Simulation summary

Compound & Symmetry & System & Functional & Result \\
\hline
Hf₂ZrNiIr₂Al₃ & Amm2 & Ir-193 Moessbauer spectrometry & DFT (r2SCAN) & isomeric shift of iridium referred to Ir metal 1.90 mm/s \\
Ir4Zn5 & I4/mmm & 193Ir Mössbauer spectrum & DFT (r2SCAN) & isomeric shift of iridium referred to Ir metal -0.68 mm/s \\
BaIrSb₂ & Cmcm & Ir-193 Moessbauer spectrometry & r2SCAN+rVV10 & isomeric shift of iridium referred to Ir metal -0.18 mm/s \\
LaScIrO₆ & P3̄1c & Ir-193 Moessbauer spectrometry & DFT (r2SCAN) & isomeric shift of iridium referred to Ir metal 0.87 mm/s \\
Ir₂AuSn₄ & R3̄m & Ir-193 Moessbauer spectrometry & DFT (r2SCAN) & isomeric shift of iridium referred to Ir metal -0.10 mm/s \\
Mg₂IrPd & Fm3̄m & Ir-193 Moessbauer spectrometry & DFT (r2SCAN) & isomeric shift of iridium referred to Ir metal -0.33 mm/s; ΔEQ(Ir) 0.00 mm/s \\
Ba₂IrS & P2₁/m & Ir-193 Moessbauer spectrometry & r2SCAN+rVV10 & isomeric shift of iridium referred to Ir metal 2.48 mm/s \\
LaNiIrGe₂ & I4̄m2 & Ir-193 Moessbauer spectrometry & DFT (r2SCAN) & isomeric shift of iridium referred to Ir metal -0.07 mm/s \\